Simulation summary

## Mg6PN3 in No. 206
DFT (r2SCAN) results
bulk modulus: 95 GPa

## V2Fe3Ge3 in P-31m
DFT (r2SCAN) results
volume per atom: 14.1 Å³ per atom

## Sn2Ag3Ge3P6 in No. 217, temperature: 300
Boltzmann equation in PET-MAD, on a structure that the potential relaxed and DFT didn't results
orientationally averaged κph at T = 300 K from the BTE with MLIP force constants: 0.58 W/m·K
phonon thermal conductivity in the direction of highest conductivity at 300 K from Boltzmann transport calculations with an ML potential: 0.58 W/m·K
phonon thermal conductivity κph in the direction where it is lowest, from the Boltzmann equation with an ML potential at 300 K: 0.58 W/m·K
MLIP-based Boltzmann-transport lattice thermal conductivity anisotropy (highest/lowest direction) at 300 K: 1.00
Tr(κL)/3 of the isotope-pure crystal at 300 K from the phonon Boltzmann equation with an ML interatomic potential: 0.58 W/m·K
mean ratio of phonon linewidth to phonon frequency at 300 K from the Boltzmann equation with MLIP force constants: 6.15 %

## NbZrMnK5O5F6 in No. 113
r²SCAN+U+rVV10 results
formation enthalpy: -3.06 eV/atom

## Ga16Au9Cs(0 0 1) slab in No. 123
r²SCAN+rVV10 results
WF: 1.50 eV

## CdGeSe3 in No. 20
r²SCAN+rVV10 results
net magnetization: 0.00 μ_B/atom

## In4O11N2 in No. 15
r²SCAN+rVV10 results
formation enthalpy: -1.15 eV/atom

## Nb4C3S in No. 194
DFT (r2SCAN) results
calculated band gap: 0.00 eV